| crystal | space group | system | functional | density of states N(E) averaged over approximately E_F ± 0.2 eV [states/eV per atom] |
|---|---|---|---|---|
| SrFeCoSi₂ | I-4m2 | +2.25% biaxial strain in the (001) plane | WC | 0.576 |